Calculated properties

(11-20)-oriented CaRu2O6 surface in P-31m, #162, 5.2 Å film
functional: hybrid DFT (HSE06)
theoretical smallest direct gap: 0.727 eV